Computed values

crystal & symmetry & functional & remark & formation energy from the elements [eV per atom] \\
\hline
Mg$_2$ScPd$_3$ & P4/mmm & r2SCAN & - & -0.80 \\
ScSb$_2$Se$_3$SBr & Cm & PBEsol & - & -0.83 \\
Hf$_3$TiC$_2$Ge$_2$ & P3m1 & vdW-DF2 & - & -0.71 \\
W$_2$MoAl & P4$_2$/mmc & r2SCAN & - & -0.14 \\
BaHgGa$_2$Al & I$\bar{4}$m2 & r2SCAN & - & -0.42 \\
Cu3Ni & Pmm2 & HSE06 & doubtful: it includes the strain energy of another functional's geometry & 0.09 \\
YAl2InO6 & R-3 & LDA & doubtful: it includes the strain energy of another functional's geometry & -3.04 \\
TiRh$_4$Zn$_2$Ge & P4/mmm & MS-PBEl & doubtful: it includes the strain energy of another functional's geometry & -0.71 \\
AlB$_2$N$_2$P & I$\bar{4}$m2 & PBEsol & - & -0.68 \\
K$_3$LuTa$_2$O$_8$ & P$\bar{3}$m1 & r²SCAN+D3(BJ)-ATM & - & -2.92 \\
Fr$_2$Ga$_2$P$_2$O & C2/m & r2SCAN & - & -0.92 \\
W$_2$Re$_2$S$_7$Se & P3m1 & TM & doubtful: it includes the strain energy of another functional's geometry & -0.60 \\
LaZrAs$_2$ & R$\bar{3}$m & PBEsol & - & -1.36 \\
Li3AgBr2 & I4/mmm & PBEsol & - & -0.99 \\
Ba$_3$GeS$_4$O & R3m & PBEsol & - & -1.78 \\
TaHfMo2P4 & Pmm2 & LDA & - & -0.95 \\
Sc$_2$SnTe & R3m & PET-MAD-S 1.6 (machine-learned potential) & - & -0.94 \\
Mg2ScZn6 & P6/mmm & PBEsol & - & -0.18 \\
CdMg$_6$S$_7$ & R3m & PET-MAD-S 1.6+D3(BJ) (machine-learned potential) & - & -1.60 \\
Ga5PBi3Sb & Imm2 & LDA & - & -0.05 \\
Au$_3$Al$_2$ & I4/mmm & PBEsol & - & -0.35 \\
NbMo$_2$ & Fd$\bar{3}$m & SevenNet-l3i5 (machine-learned potential) & - & -0.05 \\
Mg$_3$Sc$_4$Rh & P4/mmm & SevenNet-0 (machine-learned potential) & doubtful: it relaxed to a cell whose proportions differ from the given one's by over 8% & -0.32 \\
HgCdSSe & P63mc & BEEF-vdW & - & -0.34 \\
Ir$_3$Pd$_3$Ge$_2$Si & Amm2 & OFR2 & - & -0.30 \\
CaMgS$_2$ & Cmcm & HSE06 & - & -1.84 \\
Nb2Ga & I4/mmm & SevenNet-0 (machine-learned potential) & - & -0.20 \\
MnGa2Se4 & I-42m & PBEsol & - & -0.49 \\
Ca4Zr3PbO12 & Im-3m & WC & - & -2.80 \\
KCuF2 & I-42d & HSE06 & - & -1.91 \\
AgZnGe & F$\bar{4}$3m & PBEsol & - & 0.15 \\
CoIrPt$_8$ & P4/m & revTPSS & doubtful: it includes the strain energy of another functional's geometry & 0.00 \\